bixbyite In2O3 in Ia-3, oxygen–molybdenum defect pair (O_i–Mo_In), charge 0, spin 1/2, on the In site with 6 O at a mean 2.19 Å, about C1 symmetry, nucleus: In with 6 O at 2.09 to 2.20 Å, 3.89 Å from the atom with the most spin / r2SCAN on HSE06 geometries / CQ(¹¹⁵In) 134 MHz / integrated spin magnetization in the atom's Voronoi volume 0.004 electrons